Computed values

Crystal, System, Theory, Remark, Result
clean (110) facet of W, "reaction Mo(NtBu)2(NMe2)2 → Mo(NtBu)(NMe2)2* + NtBu* (Mo(NtBu)2(NMe2)2 = bis(tert-butylimido)bis(dimethylamido)molybdenum) at a full inhibitor layer of butanethiol (bound by BuSH → C4H9S* + ½ H2; 6.1 per nm²), surface cell area 1.48 nm², p = 10 Pa", transition-state theory on rev-vdW-DF2//r2SCAN+rVV10, "not checked against measurements; a surface atom is drawn up, over an unknown barrier; from a constrained structure, not a true saddle; the final products' energy is unknown; the top may be a constrained point on the way into the layer; with estimated vibrations", "log10 of the net rate per site in s⁻¹, ignoring competing reactions (150 °C) -111.7; log10 of the net rate per site in s⁻¹, ignoring competing reactions (250 °C) -91.6; log10 of the net rate per site in s⁻¹, ignoring competing reactions (350 °C) -78.0"
amorphous HfO2 with 6.7 OH per nm², "reaction O-H* + Mo(cht)(CO)3 → O-Mo(CO)3(cht·H)* (Mo(cht)(CO)3 = tricarbonyl(cycloheptatriene)molybdenum), 1.19 nm² cell, gas at 10 Pa", transition-state theory on r2SCAN+rVV10, "this method missed its lab check on sticking probabilities; a higher saddle may lie on the way; a lower path may exist; one patch of a glass that a learned potential made; the product can fall back, so it assumes a further step that takes 1 s; with estimated vibrations", "log10 of the net rate per site in s⁻¹, ignoring competing reactions (150 °C) -8.2; log10 of the net rate per site in s⁻¹, ignoring competing reactions (250 °C) -9.7; log10 of the net rate per site in s⁻¹, ignoring competing reactions (350 °C) -10.8; log10 of the net rate per site in s⁻¹, ignoring competing reactions (450 °C) -11.5"
bare Cu(110), "reaction Hf(NMe2)4 → Hf(NMe2)3* + NMe2* (Hf(NMe2)4 = tetrakis(dimethylamido)hafnium) at a full inhibitor layer of aniline (bound by aniline → C6H6N* + ½ H2; 3.7 per nm²), 1.08 nm² cell, gas at 10 Pa", transition-state theory on rev-vdW-DF2//r2SCAN+rVV10, "not checked against measurements; an unconfirmed saddle; the product can fall back, so it assumes a further step that takes 1 s; with estimated vibrations", "log10 of the net rate per site in s⁻¹, ignoring competing reactions (150 °C) -29.7; log10 of the net rate per site in s⁻¹, ignoring competing reactions (250 °C) -27.0; log10 of the net rate per site in s⁻¹, ignoring competing reactions (350 °C) -25.6"
"amorphous Al₂O₃ at an OH density of 7.2 nm⁻², with the O-Ru(C₅H₅)* product of RuCp2 + O-H* → O-Ru(C₅H₅)* + CpH", "reaction Ru(C5H5)* + H2 → RuH(C5H5)* + H* (with that H on an atom that held the fragment), surface cell area 1.11 nm², p = 10 Pa", transition-state theory on rev-vdW-DF2//r2SCAN+rVV10, "not checked against measurements; a bond of the adsorbed molecule is much longer than in the gas; one patch of a glass that a learned potential made; the product can fall back, so it assumes a further step that takes 1 s; the slab has a lower form", "log10 of the net rate per site in s⁻¹, ignoring competing reactions (150 °C) -15.3; log10 of the net rate per site in s⁻¹, ignoring competing reactions (250 °C) -14.4; log10 of the net rate per site in s⁻¹, ignoring competing reactions (350 °C) -13.8; log10 of the net rate per site in s⁻¹, ignoring competing reactions (450 °C) -13.4"